Li2BiSbTe4 (space group P2/m), neutral F interstitial, 32-atom cell, from the pure elements by HSE (remark: doubtful: it includes the strain energy of another functional's geometry) -> ΔE_f -2.17 eV
BaAgI3 (space group C2/m), neutral I vacancy (next to 2 Ag), 30-atom cell by SOGGA (remark: doubtful: the moment doesn't fit the electron count, so bands are partly filled on this k-mesh) -> net spin magnetic moment per cell 0.557 μB, highest spin magnetic moment among all atomic sites 0.048 μB
ordered InAs0.4Sb0.6 (space group C2/m) by MACE-MPA-0 (machine-learned potential) -> G_H 18.85 GPa, VRH Young's modulus 50.18 GPa, ν_VRH 0.331, longitudinal sound speed in the polycrystalline material 3.312 km s⁻¹, polycrystalline transverse sound velocity 1.663 km s⁻¹, θ_D from elastic constants 186.2 K
BaS3Y2 (space group P-3m1), Sc substitutional on Y, site fraction 1/8 by r²SCAN -> density of electronic states g(E) within roughly 0.4 eV on either side of the Fermi level 0.389 states/eV per atom
Al3Co2 (space group I4/mmm), Zn substitutional on Co, site fraction 1/10 by PBEsol+DMFT -> largest local d moment surviving at long times in the paramagnet 0.338 μB, maximum equal-time d-shell moment 1.352 μB
GaRh6V (space group P4/mmm), neutral vacancy on the Rh sublattice (next to 2 Ga, 8 Rh and 2 V), supercell size: 32 atoms, reference: pure elements by SG4 (remark: doubtful: it includes the strain energy of another functional's geometry) -> ΔE_f 2.54 eV
Ni6SbSi (space group P4/mmm), Sn substitutional on Si, site fraction 1/4 by r²SCAN -> substitution energy E_sub 1.30 eV
GeS2 (germanium disulfide) (space group Pc) by DD-r²SCANH -> calculated widest gap in the density of states around E_F 4.279 eV, calculated E_LUMO − E_HOMO 4.279 eV; vs experiment: GeS2 (phase not stated): band gap = 3.4 eV